GGA-PBE gives Ga on the Zn site (Ga_Zn) (site 3 of 5) in 15R-zinc sulfide (Ga doping level: 5%) (remark: doubtful: the moment doesn't fit the electron count, so bands are partly filled on this k-mesh) a net spin magnetic moment per cell of 0.630 μB and a max. atomic spin moment ms of 0.198 μB.
GGA-PBEsol gives As on the S site (As_S) in a sheet of W2Se3S (As doping level: 25%) (remark: doubtful: the moment doesn't fit the electron count, so bands are partly filled on this k-mesh) a net spin magnetic moment per cell of 0.547 μB and a max. atomic spin moment ms of 0.064 μB.
PBE+D3 predicts that a neutral vacant Zn site (Va_Zn) (site 4 of 4) in Zn4S3Se (P3m1) (32 atoms per supercell) (remark: doubtful: the moment doesn't fit the electron count, so bands are partly filled on this k-mesh) has a net spin magnetic moment per cell of 0.590 μB and a max. atomic spin moment ms of 0.095 μB.
GGA-PBEsol gives Ag substituting for Zn in MgZnO2 (P3m1) (under +3% of biaxial strain in the (0001) plane, 1 in 9) a net spin magnetic moment per cell of 0.999 μB and a max. atomic spin moment ms of 0.358 μB.
PBE+D3 predicts that Ag on the Zn site (Ag_Zn) in Mg2ZnO3 (P-3m1) (1 out of 4) has a net spin magnetic moment per cell of 1 μB and a max. atomic spin moment ms of 0.424 μB.
TPSS gives S on the Cl site (S_Cl) in calcium hydride chloride (CaHCl) (P63/mmc) (1 out of 8) (remark: doubtful: the moment doesn't fit the electron count, so bands are partly filled on this k-mesh) a net spin magnetic moment per cell of 0.778 μB and a max. atomic spin moment ms of 0.215 μB.
DFT-LDA gives a neutral vacant Hf site (Va_Hf) (4-fold site) in Hf2SnSiO8 (I-4m2) (24 atoms per supercell) a net spin magnetic moment per cell of 4 μB and a max. atomic spin moment ms of 0.457 μB.
HSE06@PBE predicts that Sn substituting for Bi in a sheet of BiOBr (1 in 8) has a net spin magnetic moment per cell of 1 μB and a max. atomic spin moment ms of 0.262 μB.
GGA-PBE predicts that Se on the Cl site (Se_Cl) in lithium chloride (LiCl) (Immm) ((110)-oriented, in-plane biaxial strain of +1.6%, 1 of 16 sites doped) has a net spin magnetic moment per cell of 1 μB and a max. atomic spin moment ms of 0.843 μB.
DFT-LDA gives a neutral vacant Si site (Va_Si) in β-silicon nitride (28 atoms per supercell) (remark: doubtful: the moment doesn't fit the electron count, so bands are partly filled on this k-mesh) a net spin magnetic moment per cell of 3.446 μB and a max. atomic spin moment ms of 0.342 μB.
WC predicts that N on the O site (N_O) (next to 1 W) in tungsten trioxide (WO3) (P-421m) (N doping level: 8.33%) has a net spin magnetic moment per cell of 1 μB and a max. atomic spin moment ms of 0.575 μB.
B3LYP gives N substituting for O in normal spinel Zn2SnO4 (Fd-3m) (6.25% N) a net spin magnetic moment per cell of 1 μB and a max. atomic spin moment ms of 0.569 μB.
SCAN gives Te substituting for I (4-fold site) in Na4BaS2I2 (P4/mmm) (25% Te) a net spin magnetic moment per cell of 0.999 μB and a max. atomic spin moment ms of 0.254 μB.
GGA-PBE gives P on the C site (P_C) (next to 1 Si) in HfSiC2 (P3m1) (1 out of 16) a net spin magnetic moment per cell of 0.997 μB and a max. atomic spin moment ms of 0.123 μB.
GGA-PBEsol gives Sb substituting for Ti in TiSi2O6 (C222) (1 in 4) a net spin magnetic moment per cell of 1 μB and a max. atomic spin moment ms of 0.501 μB.
GGA-PBEsol predicts that a neutral Ni vacancy (3-fold site) in Ni20B6Sn3 (Fm-3m) (29-atom cell) (remark: doubtful) has a net spin magnetic moment per cell of 0.000 μB.